Computed values

Calculations on an O atom (bonded to 2 In and 2 Ga at 1.84 to 2.44 Å) in low-density a-InGaZnO4 (ρ = 5.24 g/cm³) (defect-free, quenched sample 8) with r2SCAN with semicore states (remark: such values missed their lab check; a learned potential made the glass) yield a quadrupole coupling C_Q of ¹⁷O of 3.68 MHz.